DFT results

At the PBE level, an As(Te) center in rock-salt SrTe (Fm3̄m) (1 in 16) shows a length of lattice vector a of 6.694 Å, a mean dopant-site bond length (CN = 6) of 3.230 Å and an atomic volume change ΔΩ/Ω0 of -1.043 %.

At the PET-OMat-S (machine-learned potential) level, Pb6SeS5 (C2/m) shows a Hill-averaged shear modulus GH of 25.34 GPa, a Hill-averaged Young's modulus of 64.83 GPa, a Hill-averaged Poisson ratio of 0.279, a longitudinal wave velocity of the polycrystalline aggregate of 3.333 km/s, an isotropic aggregate VS of 1.845 km/s and a Debye temperature from elastic constants of 202.6 K.

According to HSE06@PBE, a (001) slab of stishovite (SiO₂) (P4₂/mnm) (8.1 Å film) has a VBM depth below vacuum of 8.27 eV. Measurements on SiO2 (amorphous) find an ionisation energy of 9.4 eV.

At the HSE06@PBE level, a (112̄0) slab of trigonal MgSiN₂ (P3m1) (6.2 Å film) shows a VBM depth below vacuum of 5.86 eV.